Computed values

Task: estimate the r2SCAN result for cubic calcium indium oxide (100) (Fd-3m) (top layer a half-occupied layer of Ca, then 2 O, from the bulk band edges).
Answer: conduction band minimum below the vacuum level 3.26 eV

Task: estimate the HSE06 result for half-Heusler SnRhTa (100) (top layer a half-occupied layer of Rh, then TaSn, from the bulk band edges).
Answer: conduction band minimum below the vacuum level 3.37 eV

Q: What does HSE06 give for orthorhombic BiSbO3 (100) (Pnnm) (top layer Bi, then Sb, from the bulk band edges)?
A: The conduction band minimum below the vacuum level is 1.63 eV.

Q: What does r2SCAN give for hexagonal BaGeTeO6 (0001) (P-6c2) (top layer a half-occupied layer of Ba, then 3 O, from the bulk band edges)?
A: The conduction band minimum below the vacuum level is 0.44 eV.

Task: estimate the HSE06 result for the (021) surface of MnSc2TeO8 (Cmmm) (ending in half a plane of O over half a plane of TeO2, half a plane of O and Sc, from the bulk band edges).
Answer: conduction band minimum below the vacuum level 5.40 eV

Task: estimate the HSE06 result for tetragonal Ru2MgO6 (100) (P42/mnm) (top layer 2 O, then O, from the bulk band edges).
Answer: conduction band minimum below the vacuum level 5.95 eV

Task: estimate the HSE06 result for the (100) surface of murdochite-type Ni6MnO8 (Fm-3m) (ending in Ni2MnO4 over O, from the bulk band edges).
Answer: conduction band minimum below the vacuum level 3.13 eV

Task: estimate the HSE06 result for rhombohedral SrGe7P12 (11-20) (R-3) (top layer Ge, then P, from the bulk band edges).
Answer: conduction band minimum below the vacuum level 3.49 eV

Task: estimate the HSE06 result for trigonal PtNa2C2 (10-10) (P-3m1) (top layer Na, then PtC2, from the bulk band edges).
Answer: conduction band minimum below the vacuum level 2.46 eV

Task: estimate the r²SCAN+U result for triclinic W2TiAlO8 (100) (P-1) (top layer 4 O, then AlTiW2, from the bulk band edges).
Answer: conduction band minimum below the vacuum level 4.09 eV

Task: estimate the HSE06 result for trigonal Nb7LaO19 (10-10) (P321) (top layer 2 O, then O and 3 O, from the bulk band edges).
Answer: conduction band minimum below the vacuum level 3.78 eV

Q: What does HSE06 give for the (110) surface of CaCu3Ti4O12 (Im-3) (ending in 2 O over O, from the bulk band edges)?
A: The conduction band minimum below the vacuum level is 4.23 eV.

Q: What does r²SCAN+U give for the (110) surface of Ga2AlVO6 (C2/c) (ending in O over V, from the bulk band edges)?
A: The conduction band minimum below the vacuum level is 4.03 eV.

Task: estimate the HSE06 result for a (010)-oriented surface of iridarsenite (iridium diarsenide) (top layer As, then Ir, from the bulk band edges).
Answer: conduction band minimum below the vacuum level 4.48 eV

Q: What does HSE06 give for monoclinic TaBiBa2O6 (001) (top layer a half-occupied layer of Bi, then O, from the bulk band edges)?
A: The conduction band minimum below the vacuum level is 0.18 eV.

Task: estimate the HSE06 result for trigonal lanthanum oxyselenide (0001) (P-3m1) (top layer O, then La, from the bulk band edges).
Answer: conduction band minimum below the vacuum level 1.49 eV